Calculated properties

1. orthorhombic VPdAu intermetallic (Pmmm, No. 47), -2% uniaxial strain along [001]: r²SCAN a 2.808 angstrom, unit-cell parameter b 3.886 angstrom, length of lattice vector c 8.179 angstrom, density ρ 13.19 g cm⁻³, mean nearest-neighbour distance 2.707 angstrom, distance from palladium to the closest atom in its first coordination shell 2.654 angstrom